Simulation summary

- In5PAs4 (R3m): PBE (remark: doubtful: it includes the strain energy of another functional's geometry) enthalpy of formation -0.22 eV/atom
- Al₇CoCu₄Ir₄ (Cmm2, orthorhombic), biaxial ε∥ = -1.5%, (100) plane: LDA length of lattice vector a 5.098 angstrom, lattice parameter b 7.805 angstrom, lattice parameter c 10.15 angstrom, mass density 10.45 g/cm^3, average nearest-neighbor distance ⟨dNN⟩ 2.489 angstrom, minimum first-shell distance around Al 2.472 angstrom